Simulation summary

Ba2ZrPbO6 (Fm-3m), on the lattice of Ba2ZrTiO6 by PBE → mean distance to the nearest neighbour 2.215 Å, mean distance from the Pb site to its 6 nearest neighbours 2.101 Å
tetragonal Cd2ZnSe3 (I-4m2), (001) biaxial strain, ε∥ = +3%, ε⊥ = 0 by r2SCAN → mean distance to the nearest neighbour 2.616 Å, shortest distance from Se to its first shell of neighbours 2.540 Å, longest distance from Se to its first shell of neighbours 2.696 Å
cubic MoOs2Al (Fm-3m), cell parameters taken from MoFe2Al by LDA → mean distance to the nearest neighbour 2.482 Å, mean distance from the Os site to its 8 nearest neighbours 2.482 Å
ferroelectric orthorhombic HfO2, (001) biaxial strain, ε∥ = +2%, ε⊥ = 0 by PBE → mean distance to the nearest neighbour 2.077 Å, shortest distance from Hf to its first shell of neighbours 2.056 Å, longest distance from Hf to its first shell of neighbours 2.406 Å
monoclinic ordered Ga0.25In0.75N (Pm), (001) biaxial strain, ε∥ = +2%, ε⊥ = 0 by PBE → mean distance to the nearest neighbour 2.102 Å, shortest distance from N to its first shell of neighbours 2.003 Å, longest distance from N to its first shell of neighbours 2.253 Å
trigonal ordered In0.75Ga0.25Se (P3m1), shear strain of +1.8% between the [1-100] and [0001] directions by PBE+D3(BJ) → mean distance to the nearest neighbour 2.616 Å, shortest distance from In to its first shell of neighbours 2.626 Å, longest distance from In to its first shell of neighbours 2.789 Å
monoclinic Y2ScInN4 (P2/m), (001) biaxial strain, ε∥ = -2.4%, ε⊥ = 0 by PBEsol → mean distance to the nearest neighbour 2.291 Å, shortest distance from N to its first shell of neighbours 2.263 Å, longest distance from N to its first shell of neighbours 2.386 Å
tetragonal BaCaTi2O6 (P4mm), (001) biaxial strain, ε∥ = +3%, ε⊥ = 0 by PBE → mean distance to the nearest neighbour 2.044 Å, shortest distance from Ba to its first shell of neighbours 2.762 Å, longest distance from Ba to its first shell of neighbours 2.894 Å